Calculated properties

According to r2SCAN+rVV10, amorphous Ge23Se53S24 (remark: a learned potential made the glass; this method failed its lab check; its conductivities tend to be low) has a Allen-Feldman thermal conductivity at 300 K of 0.131 W/(m K) and a thermal diffusivity at 300 K of 0.103 mm²/s. According to r2SCAN+rVV10, non-crystalline SiMgOx (Si:Mg = 57:43) (remark: a learned potential made the glass; this method failed its lab check; its conductivities tend to be low) has a Allen-Feldman thermal conductivity at 300 K of 1.04 W/(m K) and a thermal diffusivity at 300 K of 0.491 mm²/s. According to r2SCAN+rVV10, non-crystalline Hf-Sc-O-N (cation ratio Hf:Sc = 54:46, N/(N+O) = 0.5) (remark: a learned potential made the glass; this method failed its lab check; its conductivities tend to be low) has a Allen-Feldman thermal conductivity at 300 K of 0.832 W/(m K) and a thermal diffusivity at 300 K of 0.342 mm²/s. At the r2SCAN+rVV10 level, non-crystalline B0.742N0.258:H (38 at.% H, 1.966 g/cc) (remark: a learned potential made the glass; this method failed its lab check; its conductivities tend to be low) shows a Allen-Feldman thermal conductivity at 300 K of 1.06 W/(m K) and a thermal diffusivity at 300 K of 0.471 mm²/s. According to r2SCAN+rVV10, non-crystalline Si0.85N0.15:H (20 at.% H, 2.412 g/cc) (remark: a learned potential made the glass; this method failed its lab check; its conductivities tend to be low) has a Allen-Feldman thermal conductivity at 300 K of 0.675 W/(m K) and a thermal diffusivity at 300 K of 0.358 mm²/s. According to r2SCAN+rVV10, non-crystalline ZnGaSnOx (Zn:Ga:Sn = 53:39:8) (remark: a learned potential made the glass; this method failed its lab check; its conductivities tend to be low) has a Allen-Feldman thermal conductivity at 300 K of 0.811 W/(m K) and a thermal diffusivity at 300 K of 0.304 mm²/s. At the r2SCAN+rVV10 level, amorphous Ti85Bi10W5 oxide (remark: a learned potential made the glass; this method failed its lab check; its conductivities tend to be low) shows a Allen-Feldman thermal conductivity at 300 K of 1.06 W/(m K) and a thermal diffusivity at 300 K of 0.410 mm²/s. According to r2SCAN+rVV10, non-crystalline AlZrOx (Al:Zr = 77:23) (remark: a learned potential made the glass; this method failed its lab check; its conductivities tend to be low) has a Allen-Feldman thermal conductivity at 300 K of 1.26 W/(m K) and a thermal diffusivity at 300 K of 0.505 mm²/s. According to r2SCAN+rVV10, non-crystalline Ag–As–S (17 at.% Ag, 33 at.% As and 50 at.% S) (remark: a learned potential made the glass; this method failed its lab check; its conductivities tend to be low) has a Allen-Feldman thermal conductivity at 300 K of 0.210 W/(m K) and a thermal diffusivity at 300 K of 0.127 mm²/s. At the r2SCAN+rVV10 level, non-crystalline SnZnZrInOx (Sn:Zn:Zr:In = 54:31:8:7) (remark: a learned potential made the glass; this method failed its lab check; its conductivities tend to be low) shows a Allen-Feldman thermal conductivity at 300 K of 0.827 W/(m K) and a thermal diffusivity at 300 K of 0.326 mm²/s. According to r2SCAN+rVV10, non-crystalline AsSbTe (atomic ratio As:Sb:Te = 50:20:30) (remark: a learned potential made the glass; this method failed its lab check; its conductivities tend to be low) has a Allen-Feldman thermal conductivity at 300 K of 0.158 W/(m K) and a thermal diffusivity at 300 K of 0.118 mm²/s. According to r2SCAN+rVV10, amorphous B55C45 at 1.719 g/cm³ (remark: a learned potential made the glass; this method failed its lab check; its conductivities tend to be low) has a Allen-Feldman thermal conductivity at 300 K of 1.32 W/(m K) and a thermal diffusivity at 300 K of 0.742 mm²/s. According to r2SCAN+rVV10, non-crystalline HfAlTiOx (Hf:Al:Ti = 53:39:8) (remark: a learned potential made the glass; this method failed its lab check; its conductivities tend to be low) has a Allen-Feldman thermal conductivity at 300 K of 0.900 W/(m K) and a thermal diffusivity at 300 K of 0.350 mm²/s. At the r2SCAN+rVV10 level, non-crystalline AlGeSiGaOx (Al:Ge:Si:Ga = 43:42:10:5) (remark: a learned potential made the glass; this method failed its lab check; its conductivities tend to be low) shows a Allen-Feldman thermal conductivity at 300 K of 0.812 W/(m K) and a thermal diffusivity at 300 K of 0.375 mm²/s. At the r2SCAN+rVV10 level, non-crystalline In–Ge–P–Se (20 at.% In, 21 at.% Ge, 12 at.% P and 47 at.% Se) (remark: a learned potential made the glass; this method failed its lab check; its conductivities tend to be low) shows a Allen-Feldman thermal conductivity at 300 K of 0.207 W/(m K) and a thermal diffusivity at 300 K of 0.140 mm²/s. At the r2SCAN+rVV10 level, non-crystalline Ge–S (26 at.% Ge and 74 at.% S) (remark: a learned potential made the glass; this method failed its lab check; its conductivities tend to be low) shows a Allen-Feldman thermal conductivity at 300 K of 0.184 W/(m K) and a thermal diffusivity at 300 K of 0.144 mm²/s. At the r2SCAN+rVV10 level, non-crystalline Zr-Mg-Sr-O-N (cation ratio Zr:Mg:Sr = 80:12:8, N/(N+O) = 0.17) (remark: a learned potential made the glass; this method failed its lab check; its conductivities tend to be low) shows a Allen-Feldman thermal conductivity at 300 K of 0.947 W/(m K) and a thermal diffusivity at 300 K of 0.393 mm²/s. According to r2SCAN+rVV10, non-crystalline HfZrBaOx (Hf:Zr:Ba = 40:40:20) (remark: a learned potential made the glass; this method failed its lab check; its conductivities tend to be low) has a Allen-Feldman thermal conductivity at 300 K of 0.711 W/(m K) and a thermal diffusivity at 300 K of 0.313 mm²/s. According to r2SCAN+rVV10, amorphous Hf59Si41 oxide (remark: a learned potential made the glass; this method failed its lab check; its conductivities tend to be low) has a Allen-Feldman thermal conductivity at 300 K of 0.628 W/(m K) and a thermal diffusivity at 300 K of 0.288 mm²/s. According to r2SCAN+rVV10, non-crystalline AlSiYLaOx (Al:Si:Y:La = 51:20:15:14) (remark: a learned potential made the glass; this method failed its lab check; its conductivities tend to be low) has a Allen-Feldman thermal conductivity at 300 K of 0.905 W/(m K) and a thermal diffusivity at 300 K of 0.410 mm²/s. According to r2SCAN+rVV10, non-crystalline SiC (atomic ratio Si:C = 95:5, 2.349 g/cc) (remark: a learned potential made the glass; this method failed its lab check; its conductivities tend to be low) has a Allen-Feldman thermal conductivity at 300 K of 0.778 W/(m K) and a thermal diffusivity at 300 K of 0.457 mm²/s. According to r2SCAN+rVV10, non-crystalline Si–As–Te (27 at.% Si, 20 at.% As and 53 at.% Te) (remark: a learned potential made the glass; this method failed its lab check; its conductivities tend to be low) has a Allen-Feldman thermal conductivity at 300 K of 0.117 W/(m K) and a thermal diffusivity at 300 K of 0.101 mm²/s. At the r2SCAN+rVV10 level, non-crystalline La-Hf-O-N (cation ratio La:Hf = 54:46, N/(N+O) = 0.33) (remark: a learned potential made the glass; this method failed its lab check; its conductivities tend to be low) shows a Allen-Feldman thermal conductivity at 300 K of 0.719 W/(m K) and a thermal diffusivity at 300 K of 0.340 mm²/s. At the r2SCAN+rVV10 level, non-crystalline TiAlOx (Ti:Al = 82:18) (remark: a learned potential made the glass; this method failed its lab check; its conductivities tend to be low) shows a Allen-Feldman thermal conductivity at 300 K of 1.23 W/(m K) and a thermal diffusivity at 300 K of 0.468 mm²/s.